Simulation summary

HSE06 predicts that monoclinic YLi2SbTe3Se in Pm, #6 (remark: doubtful: it includes the strain energy of another functional's geometry) has an enthalpy of mixing ΔH_mix from the P2/m end members Li2YSbTe4 and Li2YSbSe4 of -9.219 meV atom⁻¹.